{"formula": "I4/mcm Pt3Ge(101) on Pnma Sr2Sn(100)", "xc": "r2SCAN+rVV10", "shortest distance across [Å]": 2.87, "interface dipole [eV]": 3.00}
{"formula": "ZrW₂(111) (Fd3̄m) on top of Ag₂SeO₄(001) (Fddd)", "xc": "r2SCAN+rVV10", "shortest distance across [Å]": 1.91, "interface dipole [eV]": -1.84}